- SiC (space group C2/m, #12), neutral missing Si atom (4-fold site), supercell size: 48 atoms: WC calculated gap between filled and empty levels 0.050 eV
- Si-I: PBEsol lattice constant a 5.440 Å, density 2.317 g/cm³, mean distance to the nearest neighbour 2.356 Å, mean distance from Si to its 4 nearest neighbours 2.356 Å [experiment: a = 5.431 Å (face-centred cubic), density = 2.33 g/cm³ (diamond type)]
- Cu3Ni3Se5S (space group P3m1): r²SCAN calculated band gap 0.00 eV
- PtP2SnSe6 (space group C2, #5): rev-vdW-DF2 electron effective mass 0.55 m_e
- Ag2CuSn (space group Pmm2), Au substituting for Cu, 12.5% Au: LDA density of states within about 0.4 eV of the Fermi level 0.267 states/eV per atom
- NbSe2 (space group P63/mmc, #194), freestanding sheet, 1L nanosheet: PET-OMAD-S (machine-learned potential) (remark: doubtful: it includes the strain energy of another functional's geometry) formation energy -0.86 eV/atom
- In2GaAs3 (space group I-4m2), neutral As interstitial, 30-atom cell: PBEsol largest shift of a host atom 0.957 Å
- CoNiSi4 (space group C2/m, #12), (100) surface plane, 18.7 Å thick layer: PBE surface energy 1.25 J/m2